Crystal	System	Theory	Remark	A_iso(⁶⁹Ga) [MHz]	⁶⁹Ga principal HFCC (smallest in magnitude) [MHz]	Intermediate-magnitude principal value of the ⁶⁹Ga hyperfine tensor [MHz]	Largest-magnitude principal value of the ⁶⁹Ga hyperfine tensor [MHz]
amorphous InGaZnO4 of low density (5.24 g/cm³)	Ga atom (neighbours O at 1.85, 1.86, 1.86 and 1.94 Å; nearest metal Ga at 3.03 Å; 6.12 Å from the defect) at an O vacancy holding one H (charge 0; as H on metal; the missing O was bonded to 2 Ga and 1 Zn; nearest metals Ga at 1.7 Å, Ga at 1.8 Å, Zn at 3.1 Å, Zn at 3.4 Å and In at 3.8 Å)	LAK on r2SCAN geometries	not checked against measurements; a learned potential made the glass; the isotropic part lacks core polarization; this form is never the stable one in HSE06	36.4	34.1	34.3	40.8
Ga2O3 with an amorphous structure	Ga atom (neighbours O at 1.84, 1.85, 1.86 and 1.95 Å; nearest metal Ga at 2.95 Å; 2.09 Å from the defect) at an O vacancy (charge +1; the missing O was bonded to 4 Ga; nearest metals Ga at 1.7 Å, Ga at 2.1 Å, Ga at 2.2 Å, Ga at 2.3 Å and Ga at 3.3 Å)	HSE06 on r2SCAN geometries	not checked against measurements; a learned potential made the glass; this method's Ga and In couplings were 30 to 70% too small in two measured radicals; the isotropic part lacks core polarization; this form is never the stable one in HSE06	117	104	106	140